DFT (PBEsol) gives a neutral Ni vacancy in Zr3PtNi2Zn3 (P31m) (27-atom cell, from the pure elements) a defect formation energy of 1.93 eV. HSE06 hybrid DFT gives the V(In)⁰ defect (site 2 of 7) in In7P2Sb5 (P1) (28-atom supercell, referenced to the pure elements) (remark: doubtful: it includes the strain energy of another functional's geometry) a defect formation energy of 3.48 eV.